Simulation summary

* NbRh intermetallic [P4/mmm, #123]: r²SCAN formation energy from the elements -0.46 eV atom⁻¹
* SrCaTi2N4 [P4mm]: HSE06 formation energy from the elements -1.52 eV atom⁻¹
* Mn3Pb3Se5Te [P3m1, #156]: MS0 (remark: doubtful: it includes the strain energy of another functional's geometry) formation energy from the elements -0.50 eV atom⁻¹
* HfGe [P63/mmc]: HSE06 (remark: doubtful: it includes the strain energy of another functional's geometry) formation energy from the elements -0.57 eV atom⁻¹
* Pd6CuAl2 intermetallic [Fmmm, #69]: HSE06 formation energy from the elements -0.77 eV atom⁻¹
* In2AlBAs4 [Amm2, #38]: TPSS formation energy from the elements -0.02 eV atom⁻¹
* ordered GeSe0.75Te0.25 [Pm, #6]: MACE-MPA-0 (machine-learned potential) (remark: doubtful: it includes the strain energy of another functional's geometry) formation energy from the elements -0.18 eV atom⁻¹
* zirconium zinc cadmium oxide (Zr4ZnCdO) [P-1, #2]: r²SCAN formation energy from the elements -0.94 eV atom⁻¹
* C14H12N2O4 [P-1]: r²SCAN+D4 formation energy from the elements -0.30 eV atom⁻¹
* gold silicide (Au6Si) [R-3m, #166]: r²SCAN+rVV10 formation energy from the elements 0.14 eV atom⁻¹
* Hf4PtSe6Te4 [P3m1, #156]: r²SCAN+rVV10 formation energy from the elements -1.14 eV atom⁻¹
* MgGeO3 ilmenite: LDA (remark: doubtful: it includes the strain energy of another functional's geometry) formation energy from the elements -2.40 eV atom⁻¹ [measured: MgGeO3 (phase not stated): formation enthalpy = -1208.3 kJ/mol (298 K)]
* CoPt4Ni8 intermetallic [C2/m, #12]: PBEsol formation energy from the elements -0.06 eV atom⁻¹
* ordered Cd0.75Hg0.25S0.5Te0.5 [R3m, #160]: r²SCAN+rVV10 formation energy from the elements -0.52 eV atom⁻¹
* Ba4CuAuBi2 [P4/mmm]: BEEF-vdW formation energy from the elements -0.77 eV atom⁻¹
* AsN2F5 [Immm, #71]: LDA (remark: doubtful: it includes the strain energy of another functional's geometry) formation energy from the elements -1.63 eV atom⁻¹
* lead tantalum zirconium oxide (Pb3TaZr2O9) [P-3m1, #164]: MACE-MPA-0 (machine-learned potential) formation energy from the elements -2.48 eV atom⁻¹
* Cu2CdSnTe4 [Ama2]: r²SCAN formation energy from the elements -0.26 eV atom⁻¹
* hafnium palladium antimonide (HfPdSb) [P-62m, #189]: LDA (remark: doubtful: it includes the strain energy of another functional's geometry) formation energy from the elements -0.60 eV atom⁻¹
* YTaGa intermetallic [P4/nmm, #129]: BEEF-vdW formation energy from the elements -0.35 eV atom⁻¹
* molybdenum cobalt gallium carbide (MoCoGaC) [P-3m1, #164]: r²SCAN formation energy from the elements -0.05 eV atom⁻¹
* platinum bismuth antimonide (Pt16BiSb) [C2/m, #12]: HSE06 formation energy from the elements -0.12 eV atom⁻¹
* Pb4MgS2Se3 [R-3m]: PBEsol formation energy from the elements -0.67 eV atom⁻¹
* iron cobalt boride (FeCoB2) [Pmc21, #26]: SevenNet-l3i5 (machine-learned potential) formation energy from the elements -0.41 eV atom⁻¹
* Zr2In2C [R-3m]: r²SCAN+SOC formation energy from the elements -0.67 eV atom⁻¹
* Ca2BO3F [R-3c, #167]: AM05 formation energy from the elements -3.04 eV atom⁻¹
* Zr3TiS [Pm-3m]: HSE06 (remark: doubtful: it includes the strain energy of another functional's geometry) formation energy from the elements -0.47 eV atom⁻¹
* LaReIn5 intermetallic [P4/mmm, #123]: SCAN+rVV10 formation energy from the elements -0.22 eV atom⁻¹
* HfMo2Si3C6 [P3m1, #156]: PET-OMat-S (machine-learned potential) formation energy from the elements 0.15 eV atom⁻¹
* TiMo6Cr intermetallic [Cmmm, #65]: SevenNet-0 (machine-learned potential) formation energy from the elements -0.09 eV atom⁻¹
* Co2Pt7 intermetallic [P-31m, #162]: r²SCAN (remark: doubtful: it includes the strain energy of another functional's geometry) formation energy from the elements -0.09 eV atom⁻¹
* ZrGe2 [P6/mmm]: r²SCAN formation energy from the elements -0.10 eV atom⁻¹